DFT results

At the r²SCANh level, tetragonal zircon VBiO₄ shows a net magnetization of 0.0 Bohr magnetons per atom.

According to r²SCAN+rVV10, Sc₃₀FeGdTe₁₆S₃₂ (Pmm2, No. 25) (remark: the magnetic order is undecided) has a net magnetization of 0.1 Bohr magnetons per atom.